Task: estimate the PBEsol result for bismuth antimonate (space group P21/c) (-4.5% biaxial strain in (001), no Poisson relaxation).
Answer: mean electron effective mass 0.42 m_e

Task: estimate the AM05 result for platinum monosilicide (space group F-43m).
Answer: calculated band gap 0.00 eV
In the lab, PtSi (B31, Pnma) shows a band gap of 0 eV (a metal, no gap).

Q: What does PBEsol give for niobium(IV) oxide (space group I41/a) (+1.5% biaxial strain in (001), no Poisson relaxation)?
A: The energy relative to the unstrained cell is 7.039 meV/atom and the mean in-plane stress, positive in tension is 6.880 GPa.

Q: What does r2SCAN give for VTc2MnO8 (space group Cmcm)?
A: The largest spin moment on one atom is 4.180 μB.